Computed values

Formula & Symmetry & Case & Method & Remark & Result & experimental value \\
\hline
K3AgZn2Se4 & Cm & - & GGA-PBEsol & - & min. optical phonon freq. at Γ (imag. as negative) 38.02 1/cm; mean electronic dielectric constant ε_∞ 5.678; direction-averaged n(0) 2.383 & - \\
Al₂GaIn₃As₆ & No. 115 & - & TM & doubtful: it includes the strain energy of another functional's geometry & formation enthalpy -0.3 eV atom⁻¹ & - \\
AuRb₂H & No. 166 & at the lattice parameters of Cs₂AuH & DD-PBE0 & - & calculated band-gap energy 4.0 eV & - \\
hexagonal diamond Si & - & +1.5% (0001) biaxial strain, out-of-plane dimension fixed & rMS-RPBEl & - & strain-induced change in total energy 6.814 meV per atom; average in-plane stress (σ_xx + σ_yy)/2 (tensile > 0) 3.473 GPa & - \\
Sc₂SiGeSe₆ & No. 146 & ε_biax = -3% in the (0001) plane & MACE-MPA-0+D3(BJ) (machine-learned potential) & without LO-TO splitting & highest optical phonon frequency at Γ 446 1/cm & - \\
Zn₃CdS₃Se & No. 25 & - & SevenNet-l3i5+D3(BJ) (machine-learned potential) & - & modulus of rigidity (Hill average) 22.02 GPa; isotropic Young's modulus in the Voigt–Reuss–Hill (VRH) scheme 59.70 GPa; ν_H 0.356; polycrystalline longitudinal elastic wave velocity v_l 4.604 km/s; v_t (polycrystal) 2.179 km/s; Debye temperature derived from elastic moduli 261.9 K & - \\
PtCr & No. 123 & - & r2SCAN-L & not the ground state & formation enthalpy -0.1 eV atom⁻¹ & - \\
Lu₂SrO₄ & No. 63 & - & HSE & - & calculated band-gap energy 4.7 eV & - \\
AlAgSe₂ & No. 156 & - & GW (G0W0@HSE06) & - & calculated band-gap energy 2.2 eV & AlAgSe2 (chalcopyrite, I-42d): band gap 2.55 eV \\
NbSe2IBr & P-1 & - & HSE06+D3(BJ) & - & calculated E_g^dir 1.724 eV & - \\
Sc₂Ag₂SSe₃ & No. 5 & - & HISS & - & Debye temperature derived from elastic moduli 170.3 K & - \\
LaSe₂ & No. 71 & - & GGA-PBEsol & doubtful & mean electronic dielectric constant ε_∞ 7.863; direction-averaged n(0) 2.804 & - \\
NiLaCa₂Sr & No. 123 & ε_biax = -0.75% in the (100) plane & GGA-PBEsol & - & min. optical phonon freq. at Γ (imag. as negative) 56.08 1/cm & - \\
GeP2 & Pa-3 & - & r²SCAN & - & min. optical phonon freq. at Γ (imag. as negative) 95.31 1/cm & - \\
AlGaNbTi & No. 47 & ε_biax = -1% in the (100) plane & r2SCAN+SOC & - & volume 16 Å3/atom & - \\
Lu₂OSeF₂ & No. 166 & ε_biax = +2% in the (11-20) plane & GGA-PBEsol & - & volume 15 Å3/atom & - \\